With DFT-r2SCAN, we obtain for intermetallic CaGdNi2Al4 in Amm2 a quadrupole coupling size (Gd) of 485 MHz and a highest NQR line (Gd) of 275 MHz.

Calculations on LiLaHf2N4 in Cmcm with DFT-r2SCAN yield a quadrupole coupling size (La) of 41.4 MHz, a highest NQR line (La) of 8.24 MHz, a field gradient Vzz (Hf) of -9.57 ×10²¹ V/m², a field gradient's asymmetry (Hf) of 0.86, a quadrupole coupling size (Hf) of 780 MHz and a highest NQR line (Hf) of 154 MHz.